First-principles data

amorphous Ga-Zn oxide (Ga:Zn = 2:1), Zn atom (bonded to 4 O; to 5 O without the defect; 2.12 Å from the defect) at an O vacancy (charge 0; the missing O was bonded to 2 Ga and 1 Zn; nearest metals Ga at 1.4 Å, Ga at 1.5 Å, Zn at 2.1 Å, Zn at 3.1 Å and Ga at 3.1 Å) by r2SCAN (remark: such values missed their lab check; a learned potential made the glass) → ⁶⁷Zn C_Q -20.1 MHz, asymmetry ηQ of the quadrupole coupling tensor 0.83
amorphous indium zinc oxide with an atomic In:Zn ratio of 1:2, Zn atom (bonded to 5 O; to 4 O without the defect; 2.72 Å from the defect) at interstitial H (charge -1; as a hydroxyl; nearest metals Zn at 2.5 Å, Zn at 2.7 Å, In at 2.8 Å, Zn at 2.8 Å and In at 3.1 Å) by r2SCAN (remark: such values missed their lab check; a learned potential made the glass; it may ionize in a larger cell; metals trap two of the electrons, and in HSE06 such forms are almost never as stable as charge +1; includes a lasting rearrangement of the glass) → ⁶⁷Zn C_Q 23.7 MHz, asymmetry ηQ of the quadrupole coupling tensor 0.22
amorphous gallium zinc oxide with an atomic Ga:Zn ratio of 1:2, Zn atom (bonded to 3 O at 1.87 to 1.92 Å), sample 7, generated by quenching, no defect introduced by r2SCAN (remark: such values missed their lab check; a learned potential made the glass) → ⁶⁷Zn C_Q 51.0 MHz, asymmetry ηQ of the quadrupole coupling tensor 0.11
amorphous gallium zinc oxide with an atomic Ga:Zn ratio of 1:5, Zn atom (bonded to 5 O at 1.97 to 2.44 Å), sample 7, generated by quenching, no defect introduced by HSE06 on r²SCAN geometries (remark: such values missed their lab check; a learned potential made the glass) → ⁶⁷Zn C_Q 6.1 MHz
amorphous gallium zinc oxide with an atomic Ga:Zn ratio of 1:1, Zn atom (bonded to 5 O; 2.56 Å from the defect) at interstitial H (charge +1; as a hydroxyl; nearest metals Ga at 2.4 Å, Zn at 2.6 Å, Zn at 2.6 Å, Ga at 2.6 Å and Zn at 2.7 Å) by LAK on r²SCAN geometries (remark: such values missed their lab check; a learned potential made the glass) → ⁶⁷Zn C_Q -36.9 MHz
a-In–Ga–Zn–O with cation ratio In:Ga:Zn = 2:1:3, Zn atom (bonded to 5 O; to 4 O without the defect; 1.94 Å from the defect) at an O vacancy (charge +2; the missing O was bonded to 1 In and 3 Zn; nearest metals Zn at 1.9 Å, Zn at 2.1 Å, In at 2.5 Å, Zn at 2.6 Å and Zn at 3.1 Å) by LAK on r²SCAN geometries (remark: such values missed their lab check; a learned potential made the glass) → ⁶⁷Zn C_Q 24.5 MHz
amorphous In-Zn oxide (In:Zn = 1:5), Zn atom (bonded to 4 O; 2.48 Å from the defect) at interstitial H (charge -1; as a hydroxyl; nearest metals Zn at 2.3 Å, Zn at 2.3 Å, Zn at 2.5 Å, Zn at 2.5 Å and In at 2.6 Å) by HSE06 on r²SCAN geometries (remark: such values missed their lab check; a learned potential made the glass; it may ionize in a larger cell; metals trap two of the electrons, and in HSE06 such forms are almost never as stable as charge +1; the sign means little, as η is near 1) → ⁶⁷Zn C_Q -17.5 MHz
amorphous indium zinc oxide with an atomic In:Zn ratio of 1:3, Zn atom (bonded to 4 O; 3.18 Å from the defect) at interstitial H (charge +1; as a hydroxyl; nearest metals Zn at 2.3 Å, In at 2.5 Å, In at 2.5 Å, In at 2.7 Å and In at 2.8 Å) by LAK on r²SCAN geometries (remark: such values missed their lab check; a learned potential made the glass) → ⁶⁷Zn C_Q 20.2 MHz